Simulation summary

Q: What does rev-vdW-DF2 give for AgGaCl4 in P-1?
A: The mass density is 3.23 g/cm³ and the formation energy ΔEcp relative to the most competing phases is 24 meV/atom.

Task: estimate the r2SCAN+rVV10 result for GdTh2SbAs2 in P63/mmc.
Answer: mass density 8.78 g/cm³, formation energy ΔEcp relative to the most competing phases 66 meV/atom, cohesive energy per atom 5.77 eV/atom and D(EF) 0.44 per eV per atom

Task: estimate the r2SCAN meta-GGA result for CaLu3Mg2Ga3 in Amm2.
Answer: total magnetic moment per atom 0.0 μB/atom

Task: estimate the r2SCAN+rVV10 result for HgSeS2 in P-421m, No. 113.
Answer: E_form 0.0 eV/atom